DFT results

Task: estimate the MS2 result for Hf4Si3Ge (Pm-3m).
Answer: DOS near EF (about ±0.4 eV) 0.276 states/eV per atom

Task: estimate the r2SCAN+D3(BJ) result for Cl2IV (Amm2, #38).
Answer: DOS near EF (about ±0.4 eV) 0.347 states/eV per atom, spin polarization ratio near the Fermi energy 98.07 % and maximum site-projected spin moment 1.874 Bohr magnetons

Task: estimate the LDA result for a substitutional phosphorus impurity at the nitrogen site (P_N) in Hf2InN (R-3m, #166) (1 in 7).
Answer: DOS near EF (about ±0.4 eV) 0.379 states/eV per atom

Task: estimate the HSEsol result for C7Hf3Ta4 (P-1, #2).
Answer: DOS near EF (about ±0.4 eV) 0.225 states/eV per atom